In3Au3Ni3Co (No. 156) by SevenNet-l3i5 (machine-learned potential) → average volume per atom 17.4 Å³ per atom
Sn8Au2Pd3Co (No. 6) by PET-OMat-S (machine-learned potential) → average volume per atom 22.0 Å³ per atom